According to DFT-HSE06, orthorhombic Sn5GeSi4 (Imm2) has an E_f of 0.1 eV per atom.
According to PET-OMat-S (machine-learned potential), orthorhombic La2HfZrGe2 (Immm) has an E_f of -0.6 eV per atom.
According to PET-OMat-S (machine-learned potential), tetragonal MgZrRuAg (P4mm) has an E_f of -0.3 eV per atom.
At the DFT-PBEsol level, monoclinic Pb5SnTe6 (C2/m) shows an E_f of -0.4 eV per atom.
According to rev-vdW-DF2, orthorhombic ZrTi5Ga2N2 (Amm2) (remark: doubtful: it includes the strain energy of another functional's geometry) has an E_f of -1.1 eV per atom.
According to DFT (LDA), orthorhombic In2AlBP4 (Amm2) (remark: doubtful: it includes the strain energy of another functional's geometry) has an E_f of -0.1 eV per atom.
According to BLYP, Ga2AlPBi2 (I-4m2) (remark: doubtful: it includes the strain energy of another functional's geometry) has an E_f of -0.1 eV per atom.
According to WC, tetragonal La3ZnIn2 (P4/mmm) has an E_f of -0.4 eV per atom.
According to r²SCAN+D3(BJ)-ATM, orthorhombic CdInAlO4 (Imma) has an E_f of -2.2 eV per atom.
At the MS1 level, rhombohedral Au3NbS3Te (R3m) shows an E_f of -0.4 eV per atom.
According to RPA@r²SCAN, HfN (P63/mmc) has an E_f of -1.7 eV per atom. Experimentally, HfN (cubic, Fm-3m) has a formation enthalpy of -88.24 kcal/mol, or -1.913 eV/atom.
At the DFT-r2SCAN level, triclinic Hg3Mg2Zn2Se7 (P1) shows an E_f of -0.8 eV per atom.
At the DFT-HSE06 level, monoclinic Al2S2Se (Cc) shows an E_f of -1.1 eV per atom.
According to r²SCAN+SOC, TiV3 (Fm-3m) has an E_f of 0.1 eV per atom.
According to DFT-r2SCAN, TiTa2Pt (Ama2) has an E_f of -0.6 eV per atom.
According to DFT-PBEsol, hexagonal HfPtSi (P-62m) has an E_f of -1.1 eV per atom.
According to DFT-HSE06, cubic HfFeCoGa (F-43m) has an E_f of -0.1 eV per atom.
At the rVV10 level, GeSb2STe3 (R3m) shows an E_f of -0.2 eV per atom.
According to LAK, trigonal PbSi4C5 (P3m1) (remark: doubtful: it includes the strain energy of another functional's geometry) has an E_f of 0.3 eV per atom.
At the r²SCAN+D3(BJ) level, C2H3AuClN (P21/m) shows an E_f of -0.1 eV per atom.
At the DFT-r2SCAN level, orthorhombic MgTiCu4 (Cmmm) shows an E_f of -0.1 eV per atom.
At the DFT-PBEsol level, tetragonal Pd2AuIn (P4/mmm) shows an E_f of -0.5 eV per atom.
According to SCAN, B3N2As (P3m1) (remark: doubtful: it includes the strain energy of another functional's geometry) has an E_f of -0.2 eV per atom.
At the DFT-HSE06 level, trigonal Si5Sn (P3m1) shows an E_f of 0.1 eV per atom.